BaMn2As2 (space group I4/mmm), (101) surface, ending in As over Mn | r2SCAN meta-GGA | outward displacement of the outermost As atoms relative to the slab centre -0.07 angstrom
cubic BAs, v_As | HSE06 hybrid DFT (remark: v_As(+1) can rearrange into a lower defect) | net spin moment at charge +1 0 Bohr magnetons
GdGa0.625V0.375O3 (space group Pnma), random-alloy phase | r²SCAN+U | mean atomic volume 11.3 Å³ per atom
(001)-oriented ordered Hf1.5Ti0.5Sb surface (space group Immm), Hf-terminated, with Sb beneath | r2SCAN meta-GGA | surface energy per unit area 1.25 J m⁻²
(0001)-oriented SrNiSe2O8 surface (space group R-3), terminated by a half-occupied layer of Sr, with O beneath, from the bulk band edges | r²SCAN+U | ionization energy 5.98 eV
PdSb2 (palladium antimonide) (space group Pa-3), (100) surface plane, Sb-terminated, with Pd beneath | r2SCAN meta-GGA | work function 4.57 eV
Ag2Ga2TeS3 (space group C2), Te vacancy | DD-RSH-CAM | transition level (2+/0) above Ev 1.26 eV | transition level (2+/0) below Ec 1.07 eV | acceptor level (0/-) above Ev 1.50 eV | acceptor level (0/-) below Ec 0.83 eV | double acceptor level (-/2-) above Ev 1.96 eV | double acceptor level (-/2-) below Ec 0.36 eV
half-Heusler PdYSb, O_Sb, in the growth that favours it most | r²SCAN with HSE06 band edges | defect formation energy with EF halfway between the VBM and CBM 4.09 eV
Ru3IrO8 (ruthenium iridium oxide) (space group Immm), v_Ir^{0}, Ir-rich | r2SCAN meta-GGA | E_f 3.12 eV
olivine-type Ca2SiS4, substitutional vanadium on the Ca site, site 4c at 0.23 0.25 0.48 | r²SCAN with HSE06 band edges | FWHM at room temperature of the luminescence from electron capture by a centre of charge +1 0.39 eV
TmRhSn (space group P-62m), (10-10) surface, ending in Tm over Rh | r2SCAN meta-GGA | work function 3.75 eV
Ti2MnGa intermetallic (space group P4/mmm), (001) surface plane, Ga-terminated, with Ti beneath | r2SCAN meta-GGA | work function 4.01 eV